Computed values

Calculations on SnTe₂ (P2₁/c, monoclinic) with r2SCAN+D3(BJ) yield a Sn-site bond length averaged over the 4 nearest neighbours of 2.780 Å.